DFT-r2SCAN run on TiNbAu in P4/nmm, neutral Au-on-Nb antisite, 24-atom cell finished: density of states within about 0.4 eV of the Fermi level = 0.758 states/eV per atom
HISS run on Hf2WIrO8 in Cmm2 finished: density of states within about 0.4 eV of the Fermi level = 0.132 states/eV per atom
DFT-PBEsol run on BaLaTe2 in P63/mmc, neutral Ba vacancy, 32-atom cell finished: density of states within about 0.4 eV of the Fermi level = 0.460 states/eV per atom
DFT-HSE06 run on BaNbP2O8 in C2/m, Cl_O defect (site 2 of 3), substituted fraction x = 1/24 (remark: doubtful: the average over energy may be far from the value at the Fermi level itself, and can even change the other way) finished: density of states within about 0.4 eV of the Fermi level = 0.174 states/eV per atom
DFT-HSE06 run on TiCu2Al4 in R3m, Mo_Ti defect, substituted fraction x = 1/4 finished: density of states within about 0.4 eV of the Fermi level = 0.345 states/eV per atom
DFT-PBEsol run on Ta3W2Mo2P7 in P3m1, Ti_W defect (site 1 of 2), substituted fraction x = 1/6 finished: density of states within about 0.4 eV of the Fermi level = 0.361 states/eV per atom
DFT-r2SCAN run on Ta2NbMoTe8 in Imm2, P_Te defect (site 4 of 4), 12.5% P doping (remark: doubtful: the cells may differ in a second way, such as a distortion that only some of them made, so their differences needn't come from the stated change) finished: density of states within about 0.4 eV of the Fermi level = 0.527 states/eV per atom
DFT-HSE06 run on EuCa2Sn4 in Immm finished: density of states within about 0.4 eV of the Fermi level = 0.376 states/eV per atom, spin polarisation near the Fermi level = 7.62 %, largest spin moment on one atom = 7.032 μB
DFT-r2SCAN run on Ca2Ir4NiP3 in P-4m2, O_i^0 defect, 30-atom supercell finished: density of states within about 0.4 eV of the Fermi level = 0.518 states/eV per atom
AM05 run on Ru8GeSi7 in P4/mmm finished: density of states within about 0.4 eV of the Fermi level = 0.171 states/eV per atom
DFT-r2SCAN run on MnPt4Co4 in I4/mmm finished: density of states within about 0.4 eV of the Fermi level = 0.792 states/eV per atom, spin polarisation near the Fermi level = -43.11 %, largest spin moment on one atom = 3.846 μB
DFT-PBEsol run on Cu2GaAl3 in P-4m2, v_Al^0 defect (site 2 of 3), 48-atom supercell finished: density of states within about 0.4 eV of the Fermi level = 0.338 states/eV per atom
DFT-HSE06 run on vanadium aluminium carbide MAX phase, Pb_V defect, 6.25% Pb doping finished: density of states within about 0.4 eV of the Fermi level = 0.388 states/eV per atom
DFT (LDA) run on TiCo2NiSi5 in P3m1, neutral Ni vacancy, 36-atom cell finished: density of states within about 0.4 eV of the Fermi level = 0.406 states/eV per atom
DFT-r2SCAN run on YZr2Zn9 in C2/m finished: density of states within about 0.4 eV of the Fermi level = 0.627 states/eV per atom
DFT-r2SCAN run on BaMgCu2Si2 in P-3m1, Zn substituting for Cu, 25% Zn finished: density of states within about 0.4 eV of the Fermi level = 0.367 states/eV per atom